{"compound": "AgCu(BF4)2", "space_group": "P-3m1", "method": "HSE06", "computed band gap [eV]": 3.3}
{"compound": "half-Heusler TiPtSn", "method": "r²SCAN", "electron density of states mass [m_e]": 1.9, "effective density of conduction states at 300 K [per cm³]": 6.6e+19, "distance to the next conduction band [eV]": 0.00, "hole mass [m_e]": 1.2, "hole density of states mass [m_e]": 4.2, "effective density of valence states at 300 K [per cm³]": 2.2e+20}
{"compound": "AcTeCl", "space_group": "No. 62", "method": "r2SCAN+rVV10", "computed least direct gap with spin-orbit coupling [eV]": 1.39}
{"compound": "Na3TcN3", "space_group": "P21/c", "method": "r²SCAN", "electron density of states mass [m_e]": 5.4, "effective density of conduction states at 300 K [per cm³]": 3.1e+20, "distance to the next conduction band [eV]": 0.00, "hole mass [m_e]": 4.4, "hole density of states mass [m_e]": 5.7, "effective density of valence states at 300 K [per cm³]": 3.4e+20}